Ca6NiAg2 (P21/c); r2SCAN; Vzz at the Ni nucleus 0.95 ×10²¹ V/m²; quadrupole asymmetry parameter for nickel 0.44; magnitude of e²qQ/h at the Ni site 3.72 MHz; position of the highest-frequency peak in the nickel NQR spectrum 1.92 MHz; Vzz at the Ag nucleus 3.35 ×10²¹ V/m²; quadrupole asymmetry parameter for silver 0.58
KGaPu2Cl8 (P2/m); r2SCAN+rVV10; total magnetic moment per atom 0.8 μB/atom